Computed values

Calculations on K6PaO6 (R-3) with r2SCAN meta-GGA yield a Pugh's ratio B/G of 1.55, a v_l of 3.63 km s⁻¹, a sound velocity v_T (shear mode) of 2.13 km s⁻¹, an average acoustic velocity of 2.37 km s⁻¹, a Θ_D of 262 K and a minimum lattice contribution to the thermal conductivity of 0.61 W/(m·K).